With DFT (r2SCAN), we obtain for a (10-17)-oriented Ni₂Rh₃Y₅ surface (space group R-3m) a surface energy of 1.31 J/m².
Calculations on a (301)-oriented Ga₄InMg₂ surface (space group I4/mmm) with DFT (r2SCAN) yield a surface energy of 0.73 J/m².